{"formula": "neutral loss of SH on electron ionization of gaseous CF3SH (products: CF3⁺ + SH + 2 e⁻)", "case": "parent molecule: trifluoromethanethiol", "xc": "CCSD(T)//ωB97X-D3(BJ)", "remark": "not checked against measurements", "thermodynamic threshold (T = 0 K) [eV]": 12.31}
{"formula": "the gas-phase dissociative ionization e⁻ + IrCp → Ir⁺ + Cp + 2 e⁻", "xc": "B2GP-PLYP-D3(BJ)//ωB97X-D3(BJ)", "remark": "not checked against measurements; includes a large, rough spin-orbit shift; a ground state's spin is unsure", "thermodynamic threshold (T = 0 K) [eV]": 11.89}
{"formula": "gas-phase EI fragmentation Si(O)H(OH) + e⁻ → [SiO(OH)]⁺ + H + 2e⁻", "xc": "B2GP-PLYP-D3(BJ)//ωB97X-D3(BJ)", "remark": "not checked against measurements", "thermodynamic threshold (T = 0 K) [eV]": 12.76}
{"formula": "the gas-phase dissociative electron attachment e⁻ + TaH2Cl → TaHCl⁻ + H", "xc": "ωB97M-V//ωB97X-D3(BJ)", "remark": "not checked against measurements; a ground state's spin is unsure", "thermodynamic threshold (T = 0 K) [eV]": 1.80}